DFT results

Formula & Symmetry & Theory & Single-axis rms displacement u$_{rms}$ (Cs, 298 K) [Å] & Single-axis rms displacement u$_{rms}$ (Hf, 298 K) [Å] & Single-axis rms displacement u$_{rms}$ (S, 298 K) [Å] \\
\hline
Cs$_{2}$HfS$_{3}$ & No. 63 & r²SCAN+rVV10 & 0.163 & 0.106 & 0.154 \\